1. Sc₂SiGeSe₆ (space group R3, no. 146): DFT (LDA) volume per atom 23.0 A^3/atom
2. Cd₄MgTe₅ (space group I4̄m2, no. 119): rev-vdW-DF2 (remark: doubtful: it includes the strain energy of another functional's geometry) formation energy per atom -0.48 eV atom⁻¹
3. LaW₂Al₄ (space group I4/mmm, no. 139): DFT-PBEsol volume per atom 17.7 A^3/atom
4. Zn₂Sn₂PAs₃ (space group C2, no. 5): DFT-r2SCAN average electron effective mass 0.04 m_e
5. Al₄Sb₃As (space group R3̄m, no. 166): DFT-r2SCAN average DOS within approximately ±0.2 eV of the Fermi level 0.400 states/eV per atom
6. MoSbBi (space group I4/mmm, no. 139), (001) plane strained biaxially by +0.5%: r2SCAN+D3(BJ) strain along the (001) plane normal -0.652 %
7. Sn₂ZrF₈ (space group C2/m, no. 12), +2.4% (001) biaxial strain, out-of-plane dimension fixed: optB88-vdW computed minimum direct band gap 4.240 eV
8. Ca₂PtP (space group Amm2, no. 38): vdW-DF2 (remark: doubtful: it relaxed to a cell whose proportions differ from the given one's by over 8%) average DOS within approximately ±0.2 eV of the Fermi level 0.816 states/eV per atom, average Fermi velocity 2.549 10⁵ m/s
9. TaNb₂ (space group Cmmm, no. 65): DFT-r2SCAN formation energy per atom 0.00 eV atom⁻¹
10. NiPt₅Cu₄Ga₂ (space group C2/m, no. 12), at 8 GPa: MACE-MPA-0 (machine-learned potential) volume per atom 13.2 A^3/atom
11. LiMgPdSn-type VFeCoSi: DFT-PBEsol average DOS within approximately ±0.2 eV of the Fermi level 0.561 states/eV per atom, average Fermi velocity 1.928 10⁵ m/s, spin polarisation in the vicinity of the Fermi level 84.20 %, largest single-site spin moment (m_max) 1.065 μ_B
12. Sc₄ZrO₄ (space group I4/m, no. 87), constrained to the Sc₄ZrN₄ lattice: DFT-r2SCAN bulk resistivity at room temperature 94.8 μΩ-cm